According to HSE06-D3(BJ)//r2SCAN+rVV10 with a CCSD(T) cluster correction, the etch step (*Si)SiF3 + H2O(g) → *SiH + SiF3(OH)(g) (H2O breaking the last Si-Si back bond; once the site has reacted with 2 F2) on slab of Si(110) whose top-layer atoms are each capped with one F (A_cell = 1.25 nm²) (remark: not checked against measurements; may include the relief of strain in an etched pit) has an E(separated products) − E(separated reactants) of -2.35 eV, a reaction energy ΔEr (free reactants to adsorbed products, desorption excluded) of -2.72 eV and a desorption energy of the gas-phase product of 0.38 eV.
At the RPBE//rev-vdW-DF2 level, the cleavage of SiCHCH2* into CH2CH* and Si* on the Al/Cu-terminated (101) surface of θ-phase CuAl2 (remark: not checked against measurements) shows a surface reaction energy ΔE, each adsorbate in its own cell of -0.29 eV.